Calculated properties

At the RPBE on rescaled r2SCAN geometries level, a freestanding (111) thin film (t = 0.71 nm) of Au (space group #225) (3 atomic layers, with 6.8 H atoms/nm² adsorbed in an ordered layer on the top face, 300 K, current along [1-21]) (remark: not checked against measurements) shows a ballistic conductance per width (Fermi level shifted by -0.2 eV) of 6.62 G₀/nm, a ballistic conductance per width (Fermi level shifted by -0.1 eV) of 7.01 G₀/nm, a ballistic conductance per width (Fermi level shifted by +0.1 eV) of 5.89 G₀/nm and a ballistic conductance per width (Fermi level shifted by +0.2 eV) of 5.89 G₀/nm.
At the PBEsol + non-self-consistent spin-orbit coupling on rescaled r2SCAN geometries level, a free-standing 0.49 nm thick (111) film of Nb3Al (space group Pm-3n) (7 atomic layers, both faces Al-terminated, 300 K, current along [10-1]) (remark: not checked against measurements; very sensitive to the Fermi level) shows a ballistic conductance per width of 2.70 G₀/nm, a ballistic conductance per cross-sectional area of 0.433 ×10¹⁵ S/m², a ratio to the bulk's ballistic conductance per area of 0.463 and a ratio to the bulk's conductivity (at the same constant relaxation time) of 0.414.
At the RPBE on rescaled r2SCAN geometries level, a freestanding (100) thin film (t = 1.22 nm) of PtAl (space group #198) (10 atomic layers, both faces Al/Pt-terminated and cut 0.92 Å above the next Al/Pt layer, with 4.2 N atoms/nm² adsorbed in an ordered layer on the top face, 300 K, current along the less conductive in-plane <100> axis) (remark: not checked against measurements) shows a ballistic conductance per width of 3.46 G₀/nm, a ballistic conductance per cross-sectional area of 0.217 ×10¹⁵ S/m², a ratio to the bulk's ballistic conductance per area of 0.935, a ratio to the bulk's conductivity (at the same constant relaxation time) of 0.738 and a ratio to the clean film's ballistic conductance (along the same crystal direction) of 0.677.
According to GGA-PBEsol, a freestanding (100) thin film (t = 1.21 nm) of Ni (space group #225) (7 atomic layers, 300 K, current along [011]) (remark: not checked against measurements) has a ballistic conductance per width (Fermi level shifted by -0.2 eV) of 25.5 G₀/nm, a ballistic conductance per width (Fermi level shifted by -0.1 eV) of 25.6 G₀/nm, a ballistic conductance per width (Fermi level shifted by +0.1 eV) of 24.2 G₀/nm and a ballistic conductance per width (Fermi level shifted by +0.2 eV) of 22.4 G₀/nm.